DFT results

We ran r2SCAN+rVV10 on a free-standing rock-salt (Fm-3m) MgO(110) slab with 10 cation layers (2×2 cell, with 2 × (O added as a peroxide) on each face per 50 Å² cell) (remark: not checked against measurements) and found that its surface stress f along the 5.92 Å cell axis (f > 0 for tension) is -2.79 N/m, its surface stress in the in-plane direction orthogonal to the 5.92 Å edge of the surface cell (positive values tensile) is 2.72 N/m and its absolute off-diagonal component of the surface stress tensor, with one axis along the 5.92 Å cell edge is 0.00 N/m.